Calculated properties

r²SCAN+rVV10 run on sixfold-coordinated site on ScF3(100), top Sc atom (originally bonded to 6 F) carrying 1 py (py = pyridine), surface unit cell of 1.62 nm² (remark: a state may be metastable) finished: Bader charge of the Sc atom = 2.26 e, combined Bader charge of the ligands = 0.14 e, outward relaxation of the Sc atom = -0.25 Å, minimum Sc-surface bond length = 1.96 Å, number of remaining Sc–surface bonds = 5